Q: What does HSE06 give for P21/c ZrO2 doped with 12.5% Ce on cation sites, the dopants filling adjacent cation planes in turn perpendicular to the b axis of the polar phase (fully relaxed Zr28Ce4O64 supercell) (remark: not checked against measurements)?
A: The minimum pseudocubic lattice parameter is 5.201 Å, the pseudocubic lattice parameter bpc, with apc ≤ bpc ≤ cpc is 5.203 Å and the largest pseudocubic lattice parameter is 5.382 Å.

Q: What does HSE06 on r²SCAN geometries give for a Ga atom (with a share of the trapped electrons; neighbours O at 1.85, 1.87 and 1.98 Å; nearest metal In at 2.67 Å; 4.91 Å from the defect) at an O vacancy holding one H (charge -1; as H on metal; the missing O was bonded to 3 In and 1 Ga; nearest metals Ga at 1.7 Å, In at 2.4 Å, In at 2.6 Å, In at 2.9 Å and In at 3.4 Å) in non-crystalline In–Ga–Zn oxide with [In]:[Ga]:[Zn] = 3:1:1 (remark: such values missed their lab check; a learned potential made the glass; it may ionize in a larger cell; metals trap two of the electrons, and in HSE06 such forms are almost never as stable as charge +1; includes a lasting rearrangement of the glass; the sign means little, as η is near 1)?
A: The NQCC C_Q for Ga-71 is -19.1 MHz and the asymmetry parameter of the nuclear quadrupole interaction is 1.

Task: estimate the HSE06 on r²SCAN geometries result for a Ga atom (neighbours O at 1.84, 1.86, 1.87 and 1.89 Å; nearest metal Ga at 3.08 Å; 4.4 Å from the defect) at an O vacancy (charge +1; the missing O was bonded to 1 In and 2 Ga; nearest metals Ga at 1.6 Å, Ga at 1.7 Å, In at 2.6 Å, Ga at 3.3 Å and In at 3.7 Å) in amorphous In-Ga oxide (In:Ga = 1:5) (remark: a learned potential made the glass; this form is never the stable one in HSE06).
Answer: integrated s spin density within the atom's PAW sphere 0.004 electrons, on-site p spin magnetisation within the PAW radius 0.005 electrons and spin-up minus spin-down d occupation in the atom's PAW sphere 0.001 electrons

Task: estimate the r²SCAN result for a defect pair of a sulfur substitutional on nitrogen and a native nitrogen interstitial in wurtzite gallium mononitride [P63mc, no. 186] (charge 0, Cs symmetry, local vibrational mode: the highest of 4, shared by the defect's N and S).
Answer: mode kinetic energy fraction on the defect N 0.68, mode kinetic energy fraction on the defect S 0.28 and inclination to the c axis of the motion of the nitrogen atom in the defect 46 deg

Q: What does B2GP-PLYP-D3(BJ)//ωB97X-D3(BJ) give for gaseous ZnCpMe (name: (cyclopentadienyl)(methyl)zinc) (remark: not checked against measurements; the ion is at best metastable)?
A: The adiabatic electron affinity including structural rearrangement of the anion is -0.18 eV and the vertical detachment energy of the rearranged anion is 0.82 eV.

Q: What does PBEsol ΔSCF on HSE06 geometries give for a Si atom (bonded to 4 O at 1.61 to 1.74 Å and 1 H at 1.62 Å; bonded to the added H; 0.5 Å into the amorphous SiO2 from the interface) at interstitial H (charge -1; 0.4 Å into the amorphous SiO2 from the interface) in a stack of orthorhombic Hf0.5Zr0.5O2(100) slab supported on non-crystalline SiO2 (remark: atoms' shifts narrowly missed their lab check; one small model of the interface; the alloy is an ordered stand-in; the frozen core made Si's shifts 12% too large in test molecules)?
A: The ΔEB(Si 2p) relative to the same atom in the defect-free system is -0.66 eV, the Si 2p initial-state shift referenced to the same atom without the defect is -0.42 eV and the contribution of final-state screening to the silicon 2p XPS shift compared with the same atom without the defect is -0.24 eV.

Task: estimate the rev-vdW-DF2 result for the reaction Ni(acac)2* → Ni(acac)* + acac* on Ni(111) (acac: acetylacetonate) (remark: this method puts whole depositions too far uphill).
Answer: reaction energy with each species adsorbed separately 0.31 eV

Task: estimate the PBEsol ΔSCF on r²SCAN+rVV10 geometries result for a C atom (in C2H6Ga; bonded to 3 H and Ga; one of 2 alike) of reacted GaMe3 (split into C2H6Ga (on Si) and CH3 (on Si)) on p(2×2) asymmetric-dimer reconstruction of clean Si(100) (θ = 0.85 nm⁻²) (remark: not checked against measurements; other products may be lower).
Answer: C 1s core-electron binding energy shift (ΔCEBE) from C attached to 3 H and one Ga in gaseous Me3Ga -0.78 eV

Task: estimate the HSE06 result for oxygen vacancy with incorporated fluorine near the interface between amorphous HfO2 and the amorphous In3GaZn2O8 beneath it (0.8 Å from interface 1 on the amorphous HfO2 side) (remark: one site in one model; the defect moves or rebonds away from this site; a lower structure may be missing; not checked against measurements).
Answer: Eb (positive if bound) vs. interstitial F 5.7 Å into amorphous HfO2, EF at the valence band maximum of amorphous In3GaZn2O8 -0.90 eV, EB, positive when bound, relative to interstitial F 5.7 Å deep in amorphous HfO2, EF at the centre of the amorphous In3GaZn2O8 gap 0.30 eV and E_bind (> 0 if bound) relative to interstitial F 5.7 Å into amorphous HfO2, EF at CBM (a-In3GaZn2O8) 0.30 eV

Q: What does harmonic transition-state theory on RPBE//rev-vdW-DF2 give for the reaction CNH2* → NH2* + C* on Si-terminated ZrSi2(021) (axes c < a < b)?
A: The log10(kf/s⁻¹) at 200 °C is 9.2, the log10(kf/s⁻¹) at 300 °C is 9.9, the log10(kf/s⁻¹) at 400 °C is 10.4 and the log10(k_rev/s⁻¹) at 300 °C, per site at unit coverages is -4.9.

Task: estimate the r²SCAN+rVV10 result for the reaction Ru(tmm)(CO)3 → Ru(tmm)(CO)2* + CO (Ru(tmm)(CO)3 = tricarbonyl(trimethylenemethane)ruthenium) on a-SiO2 with 4.1 F/nm² (1.45 nm² surface unit cell) (remark: one patch of a glass that a learned potential made; the slab has a lower form).
Answer: Ru–O bond length of the newly formed bond in the product 2.35 Å

Q: What does optB86b-vdW on r²SCAN geometries give for vacancy-assisted copper migration in Ti5Si3 (pentatitanium trisilicide) [P63/mcm, no. 193] (substitutional on the Ti site, paired with a Ti vacancy, chemical potentials limited by the elemental phases or spontaneous vacancy formation, competing compounds neglected) (remark: the same calculation in r2SCAN missed its lab check; diffusion in real samples may be far faster)?
A: The Ea for diffusion, equilibrium cv, Ti-rich is 5.07 eV and the Ea for diffusion, equilibrium cv, Si-rich is 3.83 eV.